Nb₄WGe₃ in I4/mcm was studied in r2SCAN+SOC, where its density of states within about 0.4 eV of the Fermi level equals 0.522 states/eV per atom.